Calculated properties

BiCs₂O₄Sb (C2, monoclinic), C2 site ordering, fraction of unlike pairs = 33%
functional: HSE06@PBE
calculated band gap: 3.21 eV

Ag₂Nb₃S₆Te (Amm2, orthorhombic), (001) in-plane biaxial strain of +3%
functional: DFT-r2SCAN
calculated band gap: 0.00 eV

Ba₂CdS₆Te (I4/m, tetragonal)
functional: r2SCAN+D3(BJ)
remark: doubtful: it relaxed to a cell whose proportions differ from the given one's by over 8%
calculated band gap: 0.16 eV

SrO₂ (strontium peroxide) (I4/mmm, tetragonal)
functional: DFT (LDA)
calculated band gap: 2.74 eV

S₂Sb₂Te (I4/mmm, tetragonal), external pressure of 6 GPa
functional: PBE+D3(BJ)
calculated band gap: 0.00 eV

α-NaFeO2 (R-3m)
functional: SCAN
remark: not the ground state
calculated band gap: 0.77 eV

In2Ga2AlP5 (C2), Imm2 order
functional: DFT-r2SCAN
calculated band gap: 1.65 eV

C₄Ge₄Si₅Sn₃ (P3m1, trigonal), external pressure of 5 GPa
functional: DFT (LDA)
calculated band gap: 0.00 eV

AuCuGa₂O₄ (P-6m2, hexagonal), external pressure of 9 GPa
functional: DFT-r2SCAN
calculated band gap: 0.74 eV

BaF₄Hg (R-3m, rhombohedral), external pressure of 8 GPa
functional: PBE0@PBE
calculated band gap: 5.33 eV

O₅SbTa (P2/m, monoclinic), (001) in-plane biaxial strain of +0.8%
functional: AM05
calculated band gap: 0.37 eV

antiperovskite CTlY₃
functional: DFT-HSE06
calculated band gap: 0.00 eV

GeSi3O8 (C2), on the lattice of SnSi3O8
functional: rSCAN
calculated band gap: 5.61 eV

Co2NiPt (I4/mmm)
functional: LDA (VWN)
calculated band gap: 0.00 eV

Al₂NP (P3m1, trigonal), external pressure of 15 GPa
functional: DFT-r2SCAN
remark: doubtful: so small a gap may close between the k-points
calculated band gap: 0.03 eV

F₂Ge₂O (C2/m, monoclinic), (001) in-plane biaxial strain of -1.5%
functional: rev-vdW-DF2
calculated band gap: 3.17 eV